r2SCAN+rVV10 run on LiIO2F2 [Cmcm] finished: D_calc = 4.37 g/cm3, E_compound − E_competing phases = 6 meV/atom, cohesive energy per atom = 3.32 eV per atom
r²SCAN run on ThIn [Cmcm] finished: D_calc = 9.49 g/cm3, E_compound − E_competing phases = 24 meV/atom, cohesive energy per atom = 4.56 eV per atom, total DOS at the Fermi energy = 0.84 per eV per atom
r²SCAN run on ordered Ba0.5Ca0.5Pd2 [F-43m] finished: D_calc = 8.26 g/cm3, cohesive energy per atom = 4.06 eV per atom, total DOS at the Fermi energy = 0.313 per eV per atom
r2SCAN+rVV10 run on ordered CdTe0.5Se0.5 [P-4m2] finished: D_calc = 5.70 g/cm3, E_compound − E_competing phases = 15 meV/atom, cohesive energy per atom = 2.57 eV per atom
r2SCAN+rVV10 run on TlS [R-3m] finished: D_calc = 7.94 g/cm3, E_compound − E_competing phases = 3 meV/atom, cohesive energy per atom = 3.04 eV per atom, total DOS at the Fermi energy = 0.07 per eV per atom [observed: TlS (tetragonal, I4/mcm): density = 7.62 g/cm³]
vdW-DF-cx run on LiTlO2 [I41/amd] finished: D_calc = 8.41 g/cm3, E_compound − E_competing phases = 7 meV/atom
r²SCAN run on LiMgAgHg [F-43m] finished: D_calc = 7.87 g/cm3, E_compound − E_competing phases = 37 meV/atom, cohesive energy per atom = 1.91 eV per atom, total DOS at the Fermi energy = 0.28 per eV per atom
r2SCAN+rVV10 run on MgGeTe2 [R-3m] finished: D_calc = 5.52 g/cm3, cohesive energy per atom = 3.19 eV per atom
GGA-PBE run on BiPd2I2 [R3m] finished: D_calc = 7.56 g/cm3, E_compound − E_competing phases = 23 meV/atom, cohesive energy per atom = 2.83 eV per atom, total DOS at the Fermi energy = 0.50 per eV per atom
r2SCAN+rVV10 run on C2H12B10 [C2/m] finished: D_calc = 1.09 g/cm3, E_compound − E_competing phases = -22 meV/atom, cohesive energy per atom = 4.60 eV per atom
GGA-PBEsol run on Al4Si9P3 [P-4m2] finished: D_calc = 2.29 g/cm3, total DOS at the Fermi energy = 0.06 per eV per atom
r2SCAN+rVV10 run on KNaBe2F6 [C2/c] finished: D_calc = 2.69 g/cm3, E_compound − E_competing phases = -3 meV/atom, cohesive energy per atom = 4.90 eV per atom
r²SCAN run on KCuOF2 [P4/mmm] finished: D_calc = 4.17 g/cm3, E_compound − E_competing phases = 206 meV/atom, cohesive energy per atom = 3.61 eV per atom, total DOS at the Fermi energy = 0.43 per eV per atom
r²SCAN run on LiSi8 [I-42m] finished: D_calc = 2.33 g/cm3, cohesive energy per atom = 4.26 eV per atom, total DOS at the Fermi energy = 0.271 per eV per atom
r²SCAN run on CrSeI [Pmma] finished: D_calc = 5.40 g/cm3, E_compound − E_competing phases = 115 meV/atom, cohesive energy per atom = 3.07 eV per atom, total DOS at the Fermi energy = 0.04 per eV per atom
r²SCAN run on CaCuSi [P63/mmc] finished: D_calc = 3.63 g/cm3, E_compound − E_competing phases = 11 meV/atom, cohesive energy per atom = 3.97 eV per atom, total DOS at the Fermi energy = 0.62 per eV per atom
r²SCAN run on EuBN [Cmcm] finished: D_calc = 7.38 g/cm3, E_compound − E_competing phases = 18 meV/atom, cohesive energy per atom = 5.47 eV per atom, total DOS at the Fermi energy = 0.56 per eV per atom
r2SCAN+rVV10 run on LiScS2 [R-3m] finished: D_calc = 2.72 g/cm3, E_compound − E_competing phases = -90 meV/atom, cohesive energy per atom = 5.04 eV per atom
r2SCAN+rVV10 run on RbAu [Pm-3m] finished: D_calc = 7.17 g/cm3, E_compound − E_competing phases = 20 meV/atom, cohesive energy per atom = 2.56 eV per atom [observed: density = 6.78 g/cm³ (CsCl type)]
optB86b-vdW run on AgCuI2 [P4/nmm] finished: D_calc = 6.20 g/cm3, E_compound − E_competing phases = 16 meV/atom
r²SCAN run on Ca3La2Ge3 [P63/mcm] finished: D_calc = 4.26 g/cm3, cohesive energy per atom = 4.00 eV per atom, total DOS at the Fermi energy = 0.122 per eV per atom
r2SCAN+rVV10 run on Ba4Mg21Te5 [P321] finished: D_calc = 3.25 g/cm3, E_compound − E_competing phases = 88 meV/atom, cohesive energy per atom = 2.53 eV per atom, total DOS at the Fermi energy = 0.31 per eV per atom
r2SCAN+rVV10 run on SiAsH [Cmc21] finished: D_calc = 3.28 g/cm3, E_compound − E_competing phases = 8 meV/atom, cohesive energy per atom = 3.47 eV per atom
r2SCAN+rVV10 run on AgGaSiTe4 [I-4] finished: D_calc = 5.47 g/cm3, E_compound − E_competing phases = 11 meV/atom, cohesive energy per atom = 3.21 eV per atom